According to r2SCAN+rVV10, Ti2Ta2Ru2Co3Ni3 (P1, No. 1) (remark: doubtful: it includes the strain energy of another functional's geometry) has a relative energy vs. R3m ordering of -5.681 meV/atom.
At the PBEsol level, SrLaAsSe (P21/m, No. 11) shows a relative energy vs. R3m ordering of 0.471 meV/atom.